First-principles data

Crystal  System  Theory  Remark  Result
organosilicate glass (SiCOH) with one methyl group to each Si (modelled as Si22C22O33H66)  reaction Si-CH3 + H2O → Si-OH + CH4 of one molecule with one Si-CH3 bond, at one 1.84 Å bond picked for a low transition state, with the attacked Si bonded to 3 O and 1 C, and the leaving C to 3 H and 1 Si at angles of 111°, 111° and 112° to the bond, at the transition state  r2SCAN+rVV10  the glass is a bond-switching model  imag. freq. (rest of host fixed) 1127 cm⁻¹; d(Si–C) between the attacked and leaving atoms 2.23 Å; distance of the molecule's oxygen atom from the attacked silicon atom 1.76 Å; distance d(O–H) between the molecule's O and the H being transferred 1.11 Å; distance d(C–H) between the leaving and transferred atoms 1.51 Å
normal-density SiO2 continuous random network generated by bond switching  reaction Si-O + HF → Si-F + H-O of one molecule with one Si-O bond, at one 1.64 Å bond picked for a low product, with the attacked Si bonded to 4 O, and the leaving O to 2 Si at an angle of 143° to the bond, at the transition state  r2SCAN+rVV10  the glass is a bond-switching model  imag. freq. (rest of host fixed) 536 cm⁻¹; d(Si–O) between the attacked and leaving atoms 1.82 Å; distance of the molecule's fluorine atom from the attacked silicon atom 1.95 Å; distance d(F–H) between the molecule's F and the H being transferred 1.20 Å; distance d(O–H) between the leaving and transferred atoms 1.18 Å